compound & case & functional & remark & result \\
\hline
fluorinated m-ZrO$_{2}$(-111) with 18.0 F/nm² & top Zr atom (originally bonded to 6 F; already out on the surface, 6.4 Å from its lattice site) carrying 1 acac (the surface has 1 F fewer), on a reconstructed surface, cell area 1.33 nm² & r²SCAN+rVV10 & includes a rearrangement of the surface; the surface has many rebuilt forms, and lower ones may exist; the surface is metastable, as it has a lower form & Bader atomic charge of Zr 2.79 e; Q$_{Bader}$(ligands, total) -0.47 e; Zr atom outward displacement -0.30 Å; shortest surface bond of the Zr atom 2.10 Å; number of bonds still linking the Zr atom to the surface 3 \\
rhombohedral perovskite LaAlO$_{3}$ & Zr$_\text{La}$ defect & r²SCAN & - & Bader charge of the Zr atom in charge state +1 2.65 e; Bader charge of the Zr atom in charge state 0 2.19 e \\
stibnite Sb$_{2}$S$_{3}$ & Zr$_\text{Sb}$ defect, 4c Wyckoff site, 5 S neighbors, mean distance 2.70 Å & r²SCAN+rVV10 & - & Bader charge of the Zr atom in charge state +1 2.18 e; Bader charge of the Zr atom in charge state -1 2.15 e \\